Calculated properties

ordered AgGaTe0.5Se1.5 [C2, monoclinic] by AMSET without the carriers' screening of phonons (r2SCAN's bands fitted to HSE06's, with spin-orbit coupling) → share of polar phonons in the pure crystal's scattering of electrons at 600 K 93 %, ratio of the best axis's peak power factor with electrons at 600 K by AMSET to the worst axis's at that doping 1.1, peak power factor with electrons at 600 K by AMSET along the best axis 6.0 μW/(cm K²), conductivity with 10¹⁹ electrons per cm³ at 600 K by AMSET 285 S/cm, mobility with 10¹⁹ electrons per cm³ at 600 K by AMSET 178 cm²/(V s)
CdGaSbS [R3m, rhombohedral] by AMSET without the carriers' screening of phonons (r2SCAN's bands fitted to HSE06's, with spin-orbit coupling) → share of polar phonons in the pure crystal's scattering of electrons at 600 K 96 %, ratio of the best axis's peak power factor with electrons at 600 K by AMSET to the worst axis's at that doping 1.6, peak power factor with electrons at 600 K by AMSET along the best axis 9.7 μW/(cm K²), conductivity with 10¹⁹ electrons per cm³ at 600 K by AMSET 235 S/cm, mobility with 10¹⁹ electrons per cm³ at 600 K by AMSET 147 cm²/(V s)
Bi2OS2 [P4/nmm, tetragonal] by AMSET without the carriers' screening of phonons (r2SCAN's bands fitted to HSE06's, with spin-orbit coupling) → share of polar phonons in the pure crystal's scattering of electrons at 600 K 94 %, ratio of the best axis's peak power factor with electrons at 600 K by AMSET to the worst axis's at that doping 974.3, peak power factor with electrons at 600 K by AMSET along the best axis 24.7 μW/(cm K²), conductivity with 10¹⁹ electrons per cm³ at 600 K by AMSET 80 S/cm, mobility with 10¹⁹ electrons per cm³ at 600 K by AMSET 50 cm²/(V s)
ZnIn2SnP4 [I-42m, tetragonal] by AMSET without the carriers' screening of phonons (r2SCAN's bands fitted to HSE06's, with spin-orbit coupling) → share of polar phonons in the pure crystal's scattering of electrons at 600 K 94 %, ratio of the best axis's peak power factor with electrons at 600 K by AMSET to the worst axis's at that doping 1.2, peak power factor with electrons at 600 K by AMSET along the best axis 9.8 μW/(cm K²), conductivity with 10¹⁹ electrons per cm³ at 600 K by AMSET 515 S/cm, mobility with 10¹⁹ electrons per cm³ at 600 K by AMSET 322 cm²/(V s)